First-principles data

the aqueous cleavage of the Si-O bond of Si(OH)-O at a corner of the cube Si8O12, whose other corners bear H (a cluster model of SiO2) by HF2⁻, 3 further explicit waters, etchant at 1 mol/L, associative path | ωB97M-V/C-PCM//B3LYP-D4 (remark: this method missed its lab check) | activation free energy at 25 °C (largest rise from the reactants or any earlier minimum): 54.7 kJ/mol | log10 of the Eyring rate constant per bond (s⁻¹) at 25 °C and 1 M etchant: 3.2
H<sub>3</sub>PO<sub>4</sub>-aided aqueous reaction of water with the SiCN model cluster Si(CH<sub>3</sub>)<sub>2</sub>(NH<sub>2</sub>)-NHSiH<sub>3</sub> that breaks the Si–N bond, 3 additional explicit water molecules, 1 M etchant, associative mechanism | ωB97M-V/C-PCM//B3LYP-D4 (remark: this method missed its lab check; ωB97M-V's Si-N barriers are far below those from measured etch rates) | activation free energy at 25 °C (largest rise from the reactants or any earlier minimum): 49.7 kJ/mol | log10 of the Eyring rate constant per bond (s⁻¹) at 25 °C and 1 M etchant: 4.1
H<sub>3</sub>O⁺ attack on SiH<sub>2</sub>(SiH<sub>3</sub>)-SiH<sub>3</sub> (a molecular model of silicon) in water with hydrolysis of the Si–Si bond, 3 additional explicit water molecules, 1 M etchant, direct pathway without adduct formation | LC-ωPBE-D3(BJ)/SMD//B3LYP-D4 (remark: this method missed its lab check; probably too high, as the hydronium must stay beside the bond) | activation free energy at 25 °C (largest rise from the reactants or any earlier minimum): 185.8 kJ/mol | log10 of the Eyring rate constant per bond (s⁻¹) at 25 °C and 1 M etchant: -19.8
aqueous cleavage of the Si-O bond of SiF2-O in the ring SiF2O(SiH2O)4 (a cluster model of SiO2) by OH⁻, 3 additional explicit water molecules, 1 M etchant, associative mechanism | LC-ωPBE-D3(BJ)/SMD//B3LYP-D4 (remark: this method missed its lab check) | activation free energy at 25 °C (largest rise from the reactants or any earlier minimum): 65.4 kJ/mol | log10 of the Eyring rate constant per bond (s⁻¹) at 25 °C and 1 M etchant: 1.3
the aqueous oxidation of the Si-H bond of Si(SiH3)3-H (a cluster model of silicon) by H2O2 with F⁻, 3 further explicit waters, etchant at 1 mol/L, its parts already together, an alternative to the lowest path found, multistep oxidation | PBE0-D3(BJ)/SMD//B3LYP-D4 (remark: this method missed its lab check) | activation free energy at 25 °C (largest rise from the reactants or any earlier minimum): 120.9 kJ/mol
Si–Ge bond cleavage in SiH<sub>2</sub>(OH)-Ge(GeH<sub>3</sub>)<sub>3</sub> (a cluster model of SiGe) by OH⁻ in aqueous solution, adduct-free direct alternative to the lowest reaction path identified, at 1 M etchant with 3 more explicit waters | ωB97M-V/C-PCM//B3LYP-D4 (remark: this method missed its lab check; ωB97M-V's barriers for Ge and SiGe are far above those from measured etch rates) | activation free energy at 25 °C (largest rise from the reactants or any earlier minimum): 50.4 kJ/mol
Ge-Si bond breaking by NH<sub>3</sub>(aq) in SiGe modeled as a GeH<sub>2</sub>(SiH<sub>3</sub>)-SiH<sub>3</sub> cluster, 3 additional explicit water molecules, 1 M etchant, direct pathway without adduct formation | LC-ωPBE-D3(BJ)/SMD//B3LYP-D4 (remark: this method missed its lab check; ωB97M-V's barriers for Ge and SiGe are far above those from measured etch rates) | activation free energy at 25 °C (largest rise from the reactants or any earlier minimum): 180.2 kJ/mol | log10 of the Eyring rate constant per bond (s⁻¹) at 25 °C and 1 M etchant: -18.8
hydrolytic cleavage of the silicon–oxygen bond of the SiO<sub>2</sub> model compound Si(OSiH<sub>3</sub>)<sub>3</sub>-OSiH<sub>3</sub> by H<sub>3</sub>O⁺ in aqueous acid, 3 additional explicit water molecules, 1 M etchant, associative mechanism | ωB97M-V/C-PCM//B3LYP-D4 (remark: this method missed its lab check; the vibrations don't confirm a saddle; probably too high, as the hydronium must stay beside the bond) | activation free energy at 25 °C (largest rise from the reactants or any earlier minimum): 109.3 kJ/mol | log10 of the Eyring rate constant per bond (s⁻¹) at 25 °C and 1 M etchant: -6.4
aqueous cleavage of the Ge-Ge bond of GeH2(GeH3)-GeH3 (a cluster model of germanium) by water (helped by ethylenediamine), 3 additional explicit water molecules, 1 M etchant, direct pathway without adduct formation | PBE0-D3(BJ)/SMD//B3LYP-D4 (remark: this method missed its lab check; ωB97M-V's barriers for Ge and SiGe are far above those from measured etch rates) | activation free energy at 25 °C (largest rise from the reactants or any earlier minimum): 120.7 kJ/mol | log10 of the Eyring rate constant per bond (s⁻¹) at 25 °C and 1 M etchant: -8.3
peracetic acid oxidation of the Ge-H bond of the germanium model cluster Ge(GeH<sub>3</sub>)F<sub>2</sub>-H in water, microsolvated by 3 additional waters, 1 mol/L etchant, concerted oxidation | ωB97M-V/C-PCM//B3LYP-D4 (remark: this method missed its lab check; B3LYP-D4 and ωB97M-V disagree, so the saddle may be misplaced; probably too high, as this functional overestimates saddles with a long O-O bond; ωB97M-V's barriers for Ge and SiGe are far above those from measured etch rates) | activation free energy at 25 °C (largest rise from the reactants or any earlier minimum): 142.9 kJ/mol | log10 of the Eyring rate constant per bond (s⁻¹) at 25 °C and 1 M etchant: -12.2
Si–O bond cleavage in Si(OH)<sub>3</sub>-OGa(OH)<sub>2</sub>(H<sub>2</sub>O) (gallium silicate cluster model) by HF<sub>2</sub>⁻ in aqueous solution, 3 additional explicit water molecules, 1 M etchant, associative mechanism | LC-ωPBE-D3(BJ)/SMD//B3LYP-D4 (remark: this method missed its lab check; the metal has fewer neighbors than in many solids, so may react far more easily than its film; the metal may hold too few waters; forms with a further bridge, which can be much lower, were left out) | activation free energy at 25 °C (largest rise from the reactants or any earlier minimum): 43.1 kJ/mol | log10 of the Eyring rate constant per bond (s⁻¹) at 25 °C and 1 M etchant: 5.2
Y-O bond breaking by H<sub>3</sub>PO<sub>4</sub>(aq) in Y<sub>2</sub>O<sub>3</sub> modeled as an Y(OH)F(H<sub>2</sub>O)-OY(OH)<sub>2</sub>(H<sub>2</sub>O) cluster, 3 addl. explicit H2O, 1 M etchant, alt. path (not lowest found), ligand association at the metal first | LC-ωPBE-D3(BJ)/SMD//B3LYP-D4 (remark: this method missed its lab check; rough, as a constrained structure stands in for a saddle; the metal has fewer neighbors than in many solids, so may react far more easily than its film; the metal may hold too few waters; ωB97M-V's barriers on metals are below measured ones; forms with a further bridge, which can be much lower, were left out) | activation free energy at 25 °C (largest rise from the reactants or any earlier minimum): 31.4 kJ/mol
the aqueous cleavage of the Si-N bond of Si(NH2)2F-NHSiH3 (a cluster model of silicon nitride) by OH⁻, 1 further explicit water, etchant at 1 mol/L, associative path | ωB97M-V/C-PCM//B3LYP-D4 (remark: this method missed its lab check; with so few waters the separated reactants lie too high, so the etchant seems too reactive; ωB97M-V's Si-N barriers are far below those from measured etch rates) | activation free energy at 25 °C (largest rise from the reactants or any earlier minimum): 50.4 kJ/mol | log10 of the Eyring rate constant per bond (s⁻¹) at 25 °C and 1 M etchant: 4.0
Si–N bond cleavage by aqueous HF<sub>2</sub>⁻ in the silicon nitride cluster model Si(NHSiH<sub>3</sub>)(NH<sub>2</sub>)<sub>2</sub>-NHSiH<sub>3</sub>, 3 additional explicit water molecules, 1 M etchant, associative mechanism | LC-ωPBE-D3(BJ)/SMD//B3LYP-D4 (remark: this method missed its lab check; probably overstates the barrier, as another protonated group would leave first; ωB97M-V's Si-N barriers are far below those from measured etch rates) | activation free energy at 25 °C (largest rise from the reactants or any earlier minimum): 60.5 kJ/mol | log10 of the Eyring rate constant per bond (s⁻¹) at 25 °C and 1 M etchant: 2.2
Ge-H bond cleavage in GeH(SiH<sub>3</sub>)<sub>2</sub>-H (a cluster model of SiGe) by F⁻ in aqueous solution, 3 additional explicit water molecules, 1 M etchant, direct pathway without adduct formation | r2SCAN-D4/SMD//B3LYP-D4 (remark: this method missed its lab check; ωB97M-V's barriers for Ge and SiGe are far above those from measured etch rates) | activation free energy at 25 °C (largest rise from the reactants or any earlier minimum): 179.8 kJ/mol | log10 of the Eyring rate constant per bond (s⁻¹) at 25 °C and 1 M etchant: -18.7
the aqueous cleavage of the Si-F bond of Si(OH)3-F by water, 3 further explicit waters, in pure water, associative path | ωB97M-V/C-PCM//B3LYP-D4 (remark: this method missed its lab check) | activation free energy at 25 °C (largest rise from the reactants or any earlier minimum): 84.7 kJ/mol | log10 of the Eyring rate constant per bond (s⁻¹) in pure water at 25 °C: -2.0